Compound & Space group & Case & Functional & Remark & γ$_{surf}$ [J/m^2] \\
\hline
(010)-oriented Ta$_2$O$_5$ surface & #59 & 13.0 Å thick layer & MACE-MPA-0 (machine-learned potential) & - & 0.69 \\
(110)-oriented cubic double perovskite Ba$_2$YNbO$_6$ surface & - & 6.0 Å thick layer & PBE & - & 1.12 \\
SrGe2 & P-3m1 & (11-20) surface, 8.2 Å film & RPBE+D3 & doubtful: it includes the strain energy of another functional's geometry & 0.70 \\
SnGeO4 & P21/c & (001) surface, 4.9 Å film & RPBE & doubtful: it includes the strain energy of another functional's geometry & 1.05 \\